Calculated properties

compound	theory	electron barrier height [eV]
TiN(001) deposited on scheelite-type LiYF4(112)	r²SCAN+rVV10 with HSE06 band edges	2.75